Simulation summary

crystal & space group & system & expt. & theory & result \\
\hline
Co$_3$O$_2$F$_4$ & P4$_2$/mnm & - & - & DFT (r2SCAN) & crystal density 4.97 g cm⁻³; energy of cohesion 4.44 eV per atom \\
Fe$_{21}$Al$_9$O$_{40}$ & C2 & - & - & r²SCAN+U & crystal density 4.78 g cm⁻³; signed distance to the hull of all other phases (positive above) 30 meV/atom \\
NiAl$_2$ZrN$_4$ & Pm & - & - & DFT (r2SCAN) & crystal density 5.04 g cm⁻³; signed distance to the hull of all other phases (positive above) 77 meV/atom; energy of cohesion 5.85 eV per atom; DOS at the Fermi level 0.03 per eV per atom \\
Pb$_4$Fe$_3$ScO$_4$(BO$_3$)$_4$ & P$\bar{1}$ & - & - & r²SCAN+U+rVV10 & crystal density 6.28 g cm⁻³; signed distance to the hull of all other phases (positive above) 5 meV/atom \\
Au$_2$O$_3$ & P$\bar{1}$ & nonmagnetic calculation & Au2O3 (Fdd2): density = 10.61 g/cm³ & DFT (r2SCAN) & crystal density 11.14 g cm⁻³; energy of cohesion 3.13 eV per atom; DOS at the Fermi level 0.326 per eV per atom \\
ZnAl$_2$SiO$_6$ & P2$_1$/c & - & - & DFT (r2SCAN) & crystal density 4.01 g cm⁻³; signed distance to the hull of all other phases (positive above) 72 meV/atom; energy of cohesion 5.90 eV per atom \\
Tl$_2$InTaS$_5$ & Pnma & - & - & DFT (r2SCAN) & crystal density 6.21 g cm⁻³; signed distance to the hull of all other phases (positive above) 89 meV/atom; energy of cohesion 4.01 eV per atom \\
SnMoN & P4/nmm & - & - & r²SCAN+rVV10 & crystal density 8.16 g cm⁻³; signed distance to the hull of all other phases (positive above) 374 meV/atom; energy of cohesion 4.79 eV per atom; DOS at the Fermi level 0.61 per eV per atom \\
Ba$_2$O(O$_2$) & P6$_3$/mmc & - & - & DFT (r2SCAN) & crystal density 5.37 g cm⁻³; signed distance to the hull of all other phases (positive above) 192 meV/atom; energy of cohesion 4.68 eV per atom \\
Ca$_3$Y$_2$Sb$_4$ & P2$_1$/c & - & - & DFT (r2SCAN) & crystal density 4.82 g cm⁻³; signed distance to the hull of all other phases (positive above) 25 meV/atom; energy of cohesion 4.03 eV per atom \\
Na$_2$Mn$_2$GaTe$_5$ & C2 & - & - & DFT (r2SCAN) & crystal density 4.45 g cm⁻³; signed distance to the hull of all other phases (positive above) 80 meV/atom; energy of cohesion 2.92 eV per atom; DOS at the Fermi level 0.10 per eV per atom \\
Zn$_2$OSe & P2$_1$/c & - & - & r²SCAN+rVV10 & crystal density 5.44 g cm⁻³; signed distance to the hull of all other phases (positive above) 70 meV/atom; energy of cohesion 3.41 eV per atom \\
CuHfTaTe5 & Cmc21 & - & - & r²SCAN+rVV10 & crystal density 7.67 g cm⁻³; signed distance to the hull of all other phases (positive above) 35 meV/atom; energy of cohesion 4.50 eV per atom; DOS at the Fermi level 0.08 per eV per atom \\
FeWO$_4$Cl & P4/nmm & - & - & r²SCAN+U+rVV10 & crystal density 4.92 g cm⁻³; signed distance to the hull of all other phases (positive above) 53 meV/atom \\
Ir3Pt2P2 & C2/m & - & - & r²SCAN+rVV10 & crystal density 16.64 g cm⁻³; signed distance to the hull of all other phases (positive above) 10 meV/atom; energy of cohesion 6.42 eV per atom; DOS at the Fermi level 0.32 per eV per atom \\
PtSi$_2$As$_4$ & C2/m & - & - & r²SCAN+rVV10 & crystal density 6.08 g cm⁻³; signed distance to the hull of all other phases (positive above) 35 meV/atom; energy of cohesion 4.29 eV per atom \\